the reaction SiHI2* → SiI2* + H* on Si/Ti-terminated Ti5Si3(0001) by rev-vdW-DF2 (remark: not checked against measurements; the program warned about an electronic state) => reaction energy with each species adsorbed separately -0.93 eV
reaction HF* + O* → OH* + F* on Al/Cu-terminated η2-CuAl(001) (axes b < c < a) by r2SCAN+rVV10//rev-vdW-DF2 (remark: not checked against measurements) => reaction energy with each species adsorbed separately -1.76 eV
the reaction CH3CH2OH* → CH3CHOH* + H* on Rh(111) precovered with 9.9 F per nm², 1.01 nm² cell by r2SCAN+rVV10//rev-vdW-DF2 (remark: not checked against measurements; includes a transfer of charge that depends on the cell, and is probably overstated; the slab's lower magnetic state isn't used) => reaction energy with each species adsorbed separately -0.18 eV
Si0.5Ge0.5(100)-(2×1), with one H on each dimer atom, etch step (*Ge)(*Si)(*SiH)GeH + H2O2(g) → (*Ge)(*SiH)GeH(OH) + *Si(OH) (H2O2 breaking the Ge-Si back bond), at the Ge that starts bonded to H at 1.54, Si at 2.40, Si at 2.46 and Ge at 2.44 Å, whose 2.40 Å bond breaks, 1.22 nm² cell by r2SCAN+rVV10 (remark: not checked against measurements; one random arrangement of the alloy) => ΔE_rxn from isolated reactants to product -3.58 eV